DFT results

According to r²SCAN, Cr3Ga [Pm-3n] has a largest on-site spin moment (sphere-integrated) of 2.96 μ_B.

At the r2SCAN+U level, triclinic titanium oxide (Ti₉O₁₇) [P1̄] shows a largest on-site spin moment (sphere-integrated) of 0.58 μ_B.

At the r²SCAN level, monoclinic Fe-Rh-Al compound Fe₂RhAl₄ [P2/m] shows a largest on-site spin moment (sphere-integrated) of 2.08 μ_B.

According to r²SCAN, rhombohedral La-Mn-Co compound La₃MnCo₈ [R3m] has a largest on-site spin moment (sphere-integrated) of 4.04 μ_B.

At the r²SCAN level, VRhPdZn [P4mm] shows a largest on-site spin moment (sphere-integrated) of 1.16 μ_B.

According to r²SCAN, Ba2Ir7O18 [P-1] has a largest on-site spin moment (sphere-integrated) of 0.32 μ_B.

At the r2SCAN+rVV10 level, Cs3Pb2NpTe6 [C2/m] shows a largest on-site spin moment (sphere-integrated) of 3.17 μ_B.

At the r²SCAN level, YFeCoP2 [I-4m2] shows a largest on-site spin moment (sphere-integrated) of 1.53 μ_B.